1. bond scission in a free CHF$_2$CH$_2$ molecule to form CHF$_2$ and CH$_2$, parent molecule: 2,2-difluoroethyl radical: CCSD(T)//ωB97X-D3(BJ) (remark: not checked against measurements) BDE(0 K) 4.36 eV
2. a-InGaZnO$_4$ with OH coverage of 6.9 nm⁻², surface O atom (bonded to H and Ga, and to Ta of the adsorbate; 0.3 Å below the adsorbate-free surface's top heavy atom) beside the adsorbed product of the step O-TaCl4* + H2O → O-TaCl3(OH)* + HCl (earlier: TaCl5 binds at O-H and loses Cl as HCl), 0.86 nm⁻² coverage: r²SCAN+rVV10 (remark: one small patch, and a learned potential made the glass; the surface is metastable, as it has a lower form; the product may have lower forms) bond length d(O-H) 0.97 angstrom, bond length d(O-Ga) 1.89 angstrom, distance from surface O to the bonded Ta atom of the adsorbate 2.18 angstrom
3. 4H-silicon carbide (space group No. 186), Au$_\text{i}$ center, spin-polarized, total moment 1 μB at charge state 0 and 0 μB at charge state -1, not the lowest-energy structure but a metastable one at charge state 0: DD-r²SCAN (remark: one charge is never the lowest (negative U); such values missed their lab check) lattice relaxation energy in charge state 0, starting from the relaxed structure of charge state -1 0.49 eV, S (q = 0, from the q = -1 geometry) 12, effective phonon energy at charge 0, 0/-1 configuration coordinate 35 meV, lattice relaxation energy in charge state -1, starting from the relaxed structure of charge state 0 0.47 eV, S (q = -1, from the q = 0 geometry) 11, effective phonon energy at charge -1, 0/-1 configuration coordinate 37 meV
4. distorted cubic TaN(100) without adsorbates, surface Ta atom (bonded to 4 N, and to N of the adsorbate; 0.5 Å below the adsorbate-free surface's top heavy atom) beside intact adsorbed HfCp(NMe2)3, 0.65 nm⁻² coverage: PBEsol ΔSCF on r²SCAN+rVV10 geometries (remark: its lab check passed, but had no case like this; the thin slab distorts; the surface is metastable, as it has a lower form; the slab is probably too thin, so it may be 0.4 eV off; its calibration, in a metal, may not carry over; a bond of the surface opens) Ta 4f7/2 XPS peak position on a Fermi-referenced binding-energy scale calibrated with one measured line 23.24 eV
5. CsCl-structured IrAl(110) on both sides of 7.9 F atoms per square nanometre, bottom layer named first, in-plane close-packed directions parallel: PBEsol + spin-orbit coupling + Landauer transport (remark: the same calculation in r2SCAN missed its lab check on sharp joins of pure metals; an idealized interface; a lower structure may exist) RA 11.1 fΩ m², mean reflection coefficient for electrons 76.9 %, Landauer G/A 0.06957 ×10¹⁵ S/m²
6. free pair of neutral lithium and selenium atoms, most stable electronic state found, E = 0 for the dissociated atoms: scalar-relativistic MP2 (remark: not checked against measurements) pair interaction energy at an interatomic distance of 1.4 Å 3.632 eV, pair interaction energy at an interatomic distance of 1.5 Å 1.617 eV, pair interaction energy at an interatomic distance of 1.6 Å 0.213 eV, pair interaction energy at an interatomic distance of 1.8 Å -1.560 eV, pair interaction energy at an interatomic distance of 2 Å -2.508 eV
7. CoSi$_2$ (cobalt disilicide) (space group No. 225), substrate-free layer, 1.23 nm thick, parallel to the (111) plane, conduction along [10$\bar{1}$] at 300 K, slab of 12 atomic layers cleaved to leave Si 0.77 Å above the underlying Co plane on each face, ordered array of 8.2 Cl adatoms per nm² on the upper face: PBEsol on rescaled r²SCAN geometries (remark: not checked against measurements) ballistic conductance divided by width (G$_b$/W) 11.0 G₀/nm, ballistic conductance per unit cross-sectional area 0.696 ×10¹⁵ S/m², ballistic conductance per area normalized to the bulk value 0.865, relative conductivity σ/σ$_{bulk}$ (constant-τ approximation, same τ for both) 0.661, fraction of the adsorbate-free film's ballistic conductance along the same lattice direction 0.814
8. amorphous phase of In-Ga-Zn-O with 2:1:3 cation stoichiometry, In atom (neighbours O at 2.03, 2.17, 2.20 and 2.27 Å; nearest metal Zn at 2.78 Å; 1.98 Å from the defect) with the most spin in its sphere at an O vacancy (charge +1; the missing O was bonded to 1 In and 2 Zn; nearest metals Zn at 1.6 Å, In at 2.0 Å, Zn at 2.5 Å, Zn at 3.3 Å and Zn at 3.4 Å): LAK on r²SCAN geometries (remark: not checked against measurements; a learned potential made the glass; the structure isn't a minimum in HSE06; it may ionize in a larger cell; the isotropic part lacks core polarization; this form is never the stable one in HSE06) ¹¹⁵In isotropic hyperfine coupling constant 2257 MHz, weakest principal hyperfine coupling to the indium-115 nucleus 2188 MHz, principal ¹¹⁵In hyperfine coupling constant of intermediate magnitude 2194 MHz, principal ¹¹⁵In hyperfine coupling constant of greatest magnitude 2388 MHz
9. the aqueous conversion of [Ce(NH3)(OH)(H2O)6]²⁺ (distorted square antiprismatic, doublet) to [Ce(NH3)(OH)(H2O)4]²⁺ (octahedral, doublet), balanced by liquid water: ωB97M-V/SMD//B3LYP-D4 with no outer waters (remark: not checked against measurements) standard Gibbs free energy change at 25 °C 5.3 kJ/mol
10. an O vacancy in amorphous Ga-Zn oxide (Ga:Zn = 2:1), 168-atom sample no. 4: DD-PBE0 + transition-state theory with r²SCAN prefactors (remark: a learned potential made the glass; not checked against measurements) defect diffusivity at 100 °C in charge state +2, as log10(D in cm²/s) -20.6, defect diffusivity at 200 °C in charge state +2, as log10(D in cm²/s) -16.6, defect diffusivity at 300 °C in charge state +2, as log10(D in cm²/s) -14.1, defect diffusivity at 400 °C in charge state +2, as log10(D in cm²/s) -12.3
11. gas-phase reaction Co(EtCp)2 + HF → Co(EtCp)F + EtCpH: ωB97M-V//PBE0-D3(BJ) (remark: not checked against measurements; a ground state's spin is unsure; the products need a change of spin; the barrier from the reactants' complex may be much higher) ΔH‡ (298 K), one step, relative to separated reactants 77.8 kJ/mol, single-step activation free energy from separated reactants at 298 K and 1 bar 117 kJ/mol, single-step activation free energy from separated reactants at 500 K and 1 bar 146 kJ/mol, single-step activation free energy from separated reactants at 700 K and 1 bar 176 kJ/mol
12. NiSi$_2$ ALD (thermal, substrate: Si-terminated NiSi$_2$(111), pulse 1: Ni(N,N'-dimethylacetamidinate)2, pulse 2: Si$_2$Cl$_6$, pulse 3: H$_2$), doses: 10 Pa for 2 s then 100 Pa for 10 s then 100 Pa for 10 s, with 5 s purges, Me-amd: N,N'-dimethylacetamidinate: a mean-field microkinetic model on r²SCAN+rVV10//rev-vdW-DF2 (worse than guessing on published processes) (remark: this model missed its lab check; growth from the precursor alone may be false; the precursor already loosens a ligand as it lands; the model has no sink for the precursor's carbon, so any that stays limits growth; saturation is unsure, as dense layers rebuild the surface; unlimited, CVD-like growth from an endless supply of gas, off the film's composition, with solid C favoured) net number of Ni atoms deposited per unit area per cycle at 400 °C 1.7 atoms/nm², net number of Si atoms deposited per unit area per cycle at 400 °C 0.054 atoms/nm²
13. sublimation 1/2 Ga2(C7H13N2)2(Me)4(s) → GaC9H19N2(g) (C7H13N2 has SMILES CC(C)[N-]C1=NCCC1), hypothetical P21/c molecular crystal with 2 formula units in the primitive cell, packing taken from the Al analog: r²SCAN-D4//rev-vdW-DF2 (remark: the same calculation in rev-vdW-DF2 missed its lab check on differences between like compounds) electronic energy change on sublimation (no vibrational terms) 118.2 kJ/mol, heat of sublimation at 298 K 111.3 kJ/mol
14. alpha-quartz silica, Ge$_\text{Si}$-As$_\text{Si}$, charge 0, spin 1/2, about C1 symmetry, nucleus: O with 2 Si at 1.60 Å, 4.22 Å from the atom with the most spin: r²SCAN on HSE06 geometries (remark: this charge is never the stable one; in a test radical the isotropic part was over 25% off the all-electron value) a$_{iso}$(¹⁷O) -7.67 MHz, anisotropic part b of the ¹⁷O hyperfine interaction (A∥ = a$_{iso}$ + 2b) -2.33 MHz
15. thermal ALD of Ni2Si on Ni-terminated δ-Ni2Si(100) (axes b < a < c) from Ni(iPr-dad)2, then SiH2I2, doses: 10 Pa for 2 s then 100 Pa for 10 s, with 5 s purges, iPr-dad: 1,4-diisopropyl-1,4-diazabutadiene: a mean-field microkinetic model on rev-vdW-DF2 (worse than guessing on published processes) (remark: this model missed its lab check; growth from the precursor alone may be false; the model has no sink for the precursor's carbon, so any that stays limits growth; some by-products' volatility is assumed; saturation is unsure, as dense layers rebuild the surface; no growth of Ni2Si, with solid C favoured; that may be false, as this functional puts deposition too far uphill; not yet steady) net number of Ni atoms deposited per unit area per cycle at 100 °C 0.00 atoms/nm², net number of Si atoms deposited per unit area per cycle at 100 °C 0.00 atoms/nm²
16. the gas-phase dissociation HfMe(OMe) → HfMe + OCH3: CCSD(T)//ωB97X-D3(BJ) (remark: not checked against measurements) BDE(0 K) 5.29 eV
17. amorphous Ga-Zn-O with Ga:Zn = 1:2, interstitial H (charge 0; as H on metal; nearest metals Zn at 1.7 Å, Ga at 1.9 Å, Ga at 2.7 Å, Zn at 2.9 Å and Ga at 2.9 Å): HSE06 on r²SCAN geometries (remark: not checked against measurements; a learned potential made the glass; the structure isn't a minimum in HSE06; this form is never the stable one in HSE06) overall ESR hyperfine broadening from In, Ga and H nuclei (standard deviation σ) 17.9 mT, square root of the second central moment of the full EPR spectrum due to In, Ga and H hyperfine interactions without the nucleus contributing most 6.0 mT, participation ratio (PR) of the spin density as a fraction of a roughly 160-atom cell 0.032
18. clean (111) surface of copper in comparison with amorphous SiO$_2$ bearing 4.1 OH per square nanometer, initial uptake of bis(cyclopentadienyl)dimethylhafnium after the inhibitor bis(dimethylamino)dimethylsilane (100 Pa; a layer with a one-molecule gap in each cell wherever it stays), precursor gas at 10 Pa: transition-state theory on optB88-vdW//r²SCAN+rVV10 (no better than guessing on published processes) (remark: r2SCAN+rVV10 missed its lab check on sticking probabilities; first steps on ideal surfaces, not a film's selectivity; one patch of a glass that a learned potential made; the limits are for a further step that takes 1 s or no time; the slab has a lower form; this approach missed its lab check on selectivity; uptake on Cu(111) may be too high; uptake on SiO2 is rough) lower bound on log10(r$_{uptake}$ on Cu(111) / r$_{uptake}$ on SiO$_2$) at 150 °C -9.0, lower bound on log10(r$_{uptake}$ on Cu(111) / r$_{uptake}$ on SiO$_2$) at 250 °C -7.6, lower bound on log10(r$_{uptake}$ on Cu(111) / r$_{uptake}$ on SiO$_2$) at 350 °C -6.4, upper estimate of log10 of the uptake rate on Cu(111) relative to SiO$_2$ at 150 °C -3.3, upper estimate of log10 of the uptake rate on Cu(111) relative to SiO$_2$ at 250 °C -2.7, upper estimate of log10 of the uptake rate on Cu(111) relative to SiO$_2$ at 350 °C -2.3
19. Rh thermal ALD on Rh(111) (precursor: RhCp(1,3-butadiene), reactant: (CH$_3$)$_3$CNH$_2$), doses: 10 Pa for 2 s then 100 Pa for 10 s, with 5 s purges: a mean-field microkinetic model on optB88-vdW//rev-vdW-DF2 (worse than guessing on published processes) (remark: this model missed its lab check; the precursor already loosens a ligand as it lands; the model has no sink for the precursor's carbon, so any that stays limits growth; no growth of Rh, with solid C favoured; that may be false, as this functional puts deposition too far uphill; not yet steady) net number of Rh atoms deposited per unit area per cycle at 100 °C 0.011 atoms/nm²
20. free pair of neutral sodium and lutetium atoms, most stable electronic state found, E = 0 for the dissociated atoms: scalar-relativistic PBE0 (remark: not checked against measurements) pair interaction energy at an interatomic distance of 0.6 Å 617.4 eV, pair interaction energy at an interatomic distance of 0.7 Å 352.9 eV, pair interaction energy at an interatomic distance of 0.8 Å 213.6 eV, pair interaction energy at an interatomic distance of 0.9 Å 136.5 eV, pair interaction energy at an interatomic distance of 1 Å 90.65 eV, pair interaction energy at an interatomic distance of 1.1 Å 61.22 eV
21. clean (110) facet of W, reaction MoCl5 → MoCl4* + Cl* at a full inhibitor layer of methanesulfonic acid (bound by MeSO3H → CH3SO3* + ½ H2; 6.1 per nm²), 1.48 nm² supercell: r²SCAN+rVV10 (remark: not checked against measurements; from a constrained structure, not a true saddle) ΔE$_{TS}$ (vs. separated reactants) 2.50 eV, E$_{TS}$(inhibited) − E$_{TS}$(uninhibited), each at its best site 9.26 eV
22. uncharged aqueous species [Cu(HO$_2$)$_2$(H$_2$O)$_3$], square pyramidal, doublet, ligand bound by 2 O, protonated at O ×2; ligand, in any protonation state: peroxide: ωB97M-V/SMD//B3LYP-D4 with no outer waters E(HOMO) -8.965 eV, lowest unoccupied molecular orbital (LUMO) energy (state may be diffuse) -0.037 eV, solvation energy ΔE$_{solv}$ in implicit solvent -187.6 kJ/mol, dipole moment μ 14.61 D
23. the second intermediate in the aqueous cleavage of the Si-N bond of Si(OH)3-NHSiF3 (a cluster model of silicon nitride) by HF with H3O⁺, 3 further explicit waters, etchant at 1 mol/L, its parts already together, associative path; at this point: adduct: ωB97M-V/SMD//B3LYP-D4 Wiberg bond index of the Si–N bond to the leaving group 0.70, intrinsic atomic orbital (IAO) charge on the Si center 1.90 e, IAO charge q(N) of the leaving atom -1.22 e, Si-F WBO (newly formed bond) 0.49
24. otherwise H-terminated Si(001)-(2×1), reaction SiH2Cl* → SiH* + HCl(g) (elimination from an adsorbed fragment; the group's Cl leaves with one of its own H atoms) at the two atoms of one dimer (Ge-SiH2Cl and Ge-H), 2.36 nm² surface cell: rev-vdW-DF2//r²SCAN+rVV10 (remark: not checked against measurements) net reaction energy to the desorbed, separated products 2.57 eV, reaction energy, final state = products on the surface before desorption 2.35 eV, energy needed to release the adsorbed product into the gas phase 0.22 eV